Calculated properties

Au1 Pd1 Y1(001) slab (space group Cmcm); r2SCAN; work function: 4.21 eV
Ag1 Be2 Ti2(111) slab (space group P4/mbm); r2SCAN; work function: 3.99 eV
Br1 S1 Zr1(001) slab (space group Pmmn); r2SCAN+rVV10; work function: 5.01 eV
Fe2 Si2 Zr1(001) slab (space group I4/mmm); r2SCAN; work function: 3.52 eV
Ir1 Ni2(021) slab (space group Cmcm); r2SCAN+rVV10; work function: 4.75 eV
O6 Ru1 Sr2 Ta1(111) slab (space group C2/m); r2SCAN; work function: 4.23 eV
KBi2 (space group Fd-3m), (311) surface; r2SCAN+rVV10; work function: 3.32 eV
Ga1 Ge3 Ni4(010) slab (space group Cm), no spin; r2SCAN; work function: 4.78 eV
Al2 Cu3(01-12) slab (space group R-3m); r2SCAN; work function: 4.33 eV
Dy1 Pt3 Si2(11-3) slab (space group C2/m); r2SCAN; work function: 4.49 eV
tetragonal VIr(101) slab; r2SCAN; work function: 4.55 eV
La3 N1 Si1(100) slab (space group Pnma); r2SCAN; work function: 2.43 eV
Hf$_{2}$AlC MAX phase(10-10) slab; r2SCAN; work function: 3.89 eV
Ga1 Nd1 Ni1(211) slab (space group Pnma), no spin; r2SCAN; work function: 3.35 eV
Ti2Ta3Mo4 (space group I4/mmm), (114) surface; LDA; work function: 4.41 eV
CaPtGe2 (space group Immm), (001) surface; r2SCAN; work function: 3.48 eV